First-principles data

crystal, space group, system, functional, remark, result
NiSi(010)/TiN(111)/NiSi(010) sandwich with MnP-type NiSi and 7 atomic planes of N-terminated rock-salt TiN, -, "lowest layer named first, shared in-plane supercell holding 4:15:4 surface cells, peak strain 3.7%, angle between close-packed rows across the lower interface 5°, across the upper 5°", r2SCAN + Landauer transport, this method missed its lab check on sharp joins of pure metals; an idealized interface; may not be converged, specific resistance 4.78 fΩ m²; mean electron reflection probability 73.0 %; Landauer conductance per area 0.1528 ×10¹⁵ S/m²
isolated slab with 12 metal-atom layers built from bulk ferroelectric Pca21 HfO₂ in the (011) orientation, -, "c as polar axis, positive polar surface functionalized with OH⁻ and negative one with H⁺, areal density 1 per 37 Å² each", one-shot HSE06 on r2SCAN+rVV10 orbitals and geometries, not checked against measurements; sensitive to the arrangement of H; the k-mesh can miss a band edge, ionisation energy (polarization's positive face) 7.72 eV; ionisation energy (polarization's negative face) 6.23 eV; electron affinity (polarization's positive face) 2.72 eV; electron affinity (polarization's negative face) 1.23 eV; computed band gap (counting any surface states) 5.00 eV
adlayer of acac on Si-terminated NiSi2(111), -, "1.54 nm² cell, acac: acetylacetonate", r2SCAN+rVV10//rev-vdW-DF2, not checked against measurements, "mean formation energy per adsorbate (0.7 per nm², against CH4(g), H2O(g) and H2(g)) 4.53 eV; mean formation energy per adsorbate (1.3 per nm², against CH4(g), H2O(g) and H2(g)) 4.55 eV; mean formation energy per adsorbate (2.0 per nm², against CH4(g), H2O(g) and H2(g)) 4.57 eV; mean formation energy per adsorbate (2.6 per nm², against CH4(g), H2O(g) and H2(g)) 4.62 eV; mean formation energy per adsorbate (4.6 per nm², against CH4(g), H2O(g) and H2(g)) 5.08 eV; mean formation energy per adsorbate (5.2 per nm², against CH4(g), H2O(g) and H2(g)) 5.34 eV"
CH3I adsorbed on Al/Co-terminated CoAl(110), -, -, r2SCAN+rVV10//rev-vdW-DF2, the same calculation in rev-vdW-DF2 missed its lab check; the slab's lower magnetic state isn't used, "adsorption energy (negative if bound) -1.24 eV; formation energy (against CH4(g), HI(g) and H2(g)) -0.51 eV"
adsorbed CCHCHCHC on Si-terminated Mo₅Si₃(110), -, -, optB88-vdW//rev-vdW-DF2, the same calculation in rev-vdW-DF2 missed its lab check, formation energy (against CH4(g) and H2(g)) 5.68 eV
bixbyite In2O3, Ia-3, "P on In's site, charge +2, on the In site with 6 O at 2.13 to 2.23 Å, atom: O with 1 P at 1.59 Å and 3 In at 2.37 to 2.44 Å, 1.6 Å from the defect", HSE06 ΔSCF on r2SCAN geometries, such values missed their lab check, core-level O 1s binding-energy shift (relative to the perfect crystal) 2.31 eV
alpha-quartz SiO2, P3221, "Cu on Si's site, net spin 3 μB at charge 0 and 2 μB at charge -1", DD-r2SCAN, such values missed their lab check, emission width at 0 K (hole capture at charge -1) 0.61 eV
amorphous ternary oxide containing indium and zinc in a mole ratio of 1 to 1, -, "In atom (bonded to 6 O; 3.63 Å from the defect) at interstitial H (charge -1; as H on metal; nearest metals Zn at 1.6 Å, Zn at 1.8 Å, In at 2.6 Å, In at 2.8 Å and Zn at 3.2 Å)", LAK on r2SCAN geometries, "such values missed their lab check, which had only other elements; a learned potential made the glass; usually not the lowest form at this charge; includes a lasting rearrangement of the glass", quadrupole coupling C_Q of ¹¹⁵In 224 MHz